DFT results

Ti vacancy in a stack of amorphous HfO2 between TiN(001) electrodes, 4.2 Å into the electrode, measured from interface 1, bonded to 6×N, 8.6×10¹³/cm² by r2SCAN meta-GGA (remark: one site in one model; only its sign was checked against measurements) => shift of the electron barrier (positive if the effective work function rises) -0.01 eV
interstitial N in a stack of amorphous HfO2 and amorphous SiO2 between TiN(001) electrodes with 1.7 more O per nm², in the electrode's outer plane at interface 2 (with the amorphous SiO2), 8.6×10¹³ per cm² by r2SCAN meta-GGA (remark: one site in one model; only its sign was checked against measurements) => shift of the electron barrier (positive if the effective work function rises) 0.06 eV